Simulation summary

CuCo (space group #164), at 15 GPa / DFT-LDA / magnetization M 0.7 μB per atom
Cu2AuGeTe4 (space group #39) / DFT-LDA / calculated bandgap energy 0.0 eV